First-principles data

Compound & Space group & System & Theory & Remark & Result \\
\hline
Zr4Sn2CN & P-3m1 & (11-20) surface, 8.3 Å film & HSE06 & doubtful: it includes the strain energy of another functional's geometry & surface energy γ 1.8 J/m^2 \\
rhombohedral Ga4AlN2P3 & R3m & germanium substitutional on gallium (Ge_Ga) (site 3 of 4), on 1 of 12 sublattice sites & r2SCAN+SOC & - & density of states within about 0.4 eV of the Fermi energy 0.080 states/eV per atom \\
orthorhombic Mo5RuIrAl & Pmm2 & neutral molybdenum-on-ruthenium antisite defect (Mo_Ru), supercell size: 32 atoms & r2SCAN+SOC & - & density of states within about 0.4 eV of the Fermi energy 0.634 states/eV per atom \\
beta-W-type Nb3In & - & tungsten substitutional on indium (W_In), on 1 of 8 sublattice sites & HSE06 & - & substitution energy E_sub -0.6 eV \\
rhombohedral ordered Mg0.125Zn0.875O & R3m & tin substitutional on zinc (Sn_Zn) (site 4 of 7), on 1 of 21 sublattice sites & HSE06 & - & theoretical max. energy gap near EF 1.013 eV; theoretical HOMO-LUMO energy gap ΔEHL 0.766 eV; total spin magnetic moment of the cell 0.000 μB; largest atomic spin magnetic moment 0.000 μB \\
h-BN & P63/mmc & 2D form, layer count 2 & rev-vdW-DF2 & - & energy of cleavage 0.4 J/m^2 \\
La3Pt8Ni & R-3m & Zr substituting for La (20-fold site), 1 in 12 & PBEsol & - & density of states within about 0.4 eV of the Fermi energy 0.674 states/eV per atom \\
orthorhombic K2AgAuSe2 & Amm2 & - & HISS & - & atomic volume 28 Å³/atom \\
(11-20) trigonal Zn2Al3 surface & P-3m1 & 9.8-Å-thick slab & rMS-RPBEl & doubtful: it includes the strain energy of another functional's geometry & surface energy γ 0.9 J/m^2 \\
trigonal WTiSi2C4 & P3m1 & - & MN15-L & - & density of states within about 0.4 eV of the Fermi energy 0.253 states/eV per atom \\
orthorhombic ordered AlP0.5Sb0.5 & Pmc21 & zinc substitutional on aluminum (Zn_Al) (site 2 of 2), on 1 of 16 sublattice sites & r2SCAN & - & substitution energy E_sub 0.9 eV \\
monoclinic Zr3NbBi & C2/m & - & r2SCAN & - & a 11.14 Å; b-axis lattice constant 3.696 Å; c 11.15 Å; calculated density 8.355 g/cm3; average nearest-neighbor distance 2.958 Å; angle between the a and c axes of the conventional cell 94.50 ° \\
tetragonal Mg2Rh5ZnB2 & P4/mbm & silver substitutional on magnesium (Ag_Mg), on 1 of 8 sublattice sites & PBEsol & - & substitution energy E_sub 1.8 eV \\
(11-20) hexagonal BaLaAu4 surface & P6/mmm & 9.5-Å-thick slab & SOGGA & - & work function φ 3.4 eV \\
Zn2InPN4 & Pmn21 & Hg substituting for Zn, 1 in 8 & HSE06 & - & a 6.394 Å; b-axis lattice constant 5.593 Å; c 5.271 Å; average distance from the impurity site to the 4 nearest atoms 2.230 Å; change in cell volume per atom 2.299 % \\
Zr3Mn2Au & P4/mmm & (110) surface, 6.7 Å film & HSE06 & - & theoretical bandgap 0.0 eV \\
tetragonal Nb2Ru & I4/mmm & neutral niobium vacancy (V_Nb), 27-site supercell, μ_Ru at the Ru-rich limit & r2SCAN & - & ΔEf 1.7 eV \\
LaAuIn & - & (001) slab, ~12 Å thick, indexed on the ordered crystal's axes & PBEsol & - & density of states within about 0.2 eV of the Fermi energy 0.754 states/eV per atom \\
ScTeI & P3m1 & neutral Te-on-I antisite, 27-atom cell & HSE06+D3(BJ) & doubtful & total spin magnetic moment of the cell 0.500 μB; largest atomic spin magnetic moment 0.129 μB \\
(010) orthorhombic CsRbTlSb surface & Imm2 & 6.2-Å-thick slab & r2SCAN & - & theoretical bandgap 0.5 eV \\
monoclinic CaPb2Br6 & C2/m & 2D form, layer count 2 & r2SCAN+rVV10 & doubtful & hole conductivity effective mass (directional harmonic mean) 2.309 m₀ \\
orthorhombic ZrFeOs2B2 & Cmmm & - & MS-B86bl & - & net spin moment 0.3 μB/atom \\
orthorhombic CrCoNiPt & Pmmm & - & HISS & doubtful & atomic volume 14 Å³/atom \\
trigonal SnGeSi & P-3m1 & neutral tin-on-silicon antisite defect (Sn_Si), relative to the pure elements, supercell of 24 atoms & WC & doubtful: it includes the strain energy of another functional's geometry & ΔEf 0.1 eV \\